GGA-PBE predicts that cesium titanium fluoride (Cs3TiF7) in P4/mbm, No. 127 (+2.4% (001) biaxial strain) has an energy relative to the unstrained cell of 1.725 meV/atom and a mean in-plane stress, positive in tension of 0.515 GPa.
GGA-PBE predicts that Ca3TiCP2 in P-6m2, No. 187 has a formation energy of -0.43 eV/atom.
GGA-PBE gives barium nickel germanide (Ba2NiGe3) in Fddd, No. 70 a magnetic moment of 0.00 μB/atom.
r²SCAN gives cubic CaVO3 in Pm-3m (at 9 GPa) a density of states within about 0.2 eV of the Fermi level of 0.299 states/eV per atom and a spin polarisation near the Fermi level of 34.75 %.